1. BAs (F-43m), Ge on As's site at the B core of the 30° Shockley partial, Burgers vector 1/6⟨112⟩, line along ⟨110⟩, glide plane (111), core structure: glide set, with its core atoms paired along the line, one defect per 13.5 Å of line: r²SCAN nearest-neighbor distance of Ge in bulk, q = -1 2.07 angstrom, Löwdin atomic charge on Ge in the bulk (q = -1) 0.41 e